DFT results

potassium lithium uranium bromide KLi2UBr6 (C2/c) / r2SCAN+U / VBM offset between the two spin channels: 2.27 eV / E_CBM(opposite spin) − E_CBM: 0.41 eV
RbK2GdCr2O8 (C2) / r2SCAN+U / VBM offset between the two spin channels: 2.19 eV / E_CBM(opposite spin) − E_CBM: 0.79 eV
Cs2U(BO3)2 (R-3m) / r2SCAN+U / VBM offset between the two spin channels: 1.86 eV / E_CBM(opposite spin) − E_CBM: 0.86 eV
cadmium manganese bromide CdMnBr4 (R-3m) / r2SCAN+U+rVV10 / VBM offset between the two spin channels: 0.53 eV / E_CBM(opposite spin) − E_CBM: 0.15 eV
rubidium cerium neodymium selenide Rb3CeNd2Se6 (C2/m) / r2SCAN+rVV10 / VBM offset between the two spin channels: 1.43 eV / E_CBM(opposite spin) − E_CBM: 0.05 eV
Cs2AcPu3O12 (C2/m) / r2SCAN+U / VBM offset between the two spin channels: 0.57 eV / E_CBM(opposite spin) − E_CBM: 0.23 eV
sodium strontium chromium fluoride NaSr2CrF8 (P21/c) / r2SCAN+U / VBM offset between the two spin channels: 1.92 eV / E_CBM(opposite spin) − E_CBM: 0.86 eV
BaHgPaCl6 (P-31c) / r2SCAN+rVV10 / VBM offset between the two spin channels: 0.94 eV / E_CBM(opposite spin) − E_CBM: 0.39 eV
neodymium manganese vanadium oxide NdMn3V4O12 (R-3) / r2SCAN+U / VBM offset between the two spin channels: 2.45 eV / E_CBM(opposite spin) − E_CBM: 1.19 eV
silver copper fluoride Ag2CuF4 (Cmmm) / r2SCAN+U / VBM offset between the two spin channels: 0.02 eV / E_CBM(opposite spin) − E_CBM: 0.05 eV
YUCl6 (R-3) / r2SCAN+U / VBM offset between the two spin channels: 2.96 eV / E_CBM(opposite spin) − E_CBM: 0.21 eV
C10H22I2N10NiS2 (P-1) / r2SCAN+rVV10 / VBM offset between the two spin channels: 0.25 eV / E_CBM(opposite spin) − E_CBM: 0.56 eV
Rb2(AsF6)F2 (C2/m) / r²SCAN / VBM offset between the two spin channels: 0.48 eV / E_CBM(opposite spin) − E_CBM: 2.89 eV
sodium indium chromium fluoride Na2InCrF8 (Cmmm) / r2SCAN+U / VBM offset between the two spin channels: 2.05 eV / E_CBM(opposite spin) − E_CBM: 0.18 eV
rubidium titanium bromide RbTi2Br6 (C2/m) / r2SCAN+U+rVV10 / VBM offset between the two spin channels: 2.07 eV / E_CBM(opposite spin) − E_CBM: 1.69 eV
CaEuNCl (R3m) / r²SCAN / VBM offset between the two spin channels: 2.31 eV / E_CBM(opposite spin) − E_CBM: 0.26 eV